Calculated properties

Within scalar-relativistic Hartree-Fock, the hafnium–mercury neutral-atom pair in isolation (lowest electronic state found, relative to the separate atoms) (remark: not checked against measurements) is found to have a V(r = 0.45 Å) of 7618.4 eV, a V(r = 0.5 Å) of 5356.1 eV, a V(r = 0.6 Å) of 2717.2 eV, a V(r = 0.7 Å) of 1495.4 eV, a V(r = 0.8 Å) of 861.5 eV and a V(r = 0.9 Å) of 513.7 eV.
the lutetium–mercury neutral-atom pair in isolation (lowest electronic state found, relative to the separate atoms) was studied in scalar-relativistic r2SCAN (remark: not checked against measurements), where its V(r = 0.45 Å) equals 7533.4 eV, its V(r = 0.5 Å) equals 5302.8 eV, its V(r = 0.6 Å) equals 2688.8 eV, its V(r = 0.7 Å) equals 1474.3 eV, its V(r = 0.8 Å) equals 845.7 eV and its V(r = 0.9 Å) equals 501.4 eV.